| formula | system | method | remark | result |
|---|---|---|---|---|
| gaseous Hf(NMe2)3(OH)⁻ | doublet, anion of: tris(dimethylamido)(hydroxo)hafnium | ωB97X-D3(BJ) | more diffuse functions might bind the anion more; the ion is at best metastable | highest Hirshfeld spin population on one dimethylamido ligand 0.18; Hirshfeld spin population on the hydroxo ligand 0.10 |
| gaseous SiI(NMe2)3⁻ | doublet, anion of: tris(dimethylamino)iodosilane | ωB97X-D3(BJ) | the ion is at best metastable | highest Hirshfeld spin population on one dimethylamido ligand 0.12 |